Simulation summary

Task: estimate the HSE06 (partly with r2SCAN force constants) + T-matrix and Boltzmann transport result for P on O's site in ZnInGaO4 in R3m (ordered model, (3 Ga + 1 Zn)-coordinated O site, charge -1, no free-carrier scattering, 1e20 defects/cm³, 300 K, relaxation-time approximation) (remark: the same calculation in r2SCAN missed its lab check on dopants that give free carriers; the defect's scattering is probably a little low; the real, disordered material conducts heat much less well).
Answer: phonon mean free path (below which 50% of the heat is carried) 190 nm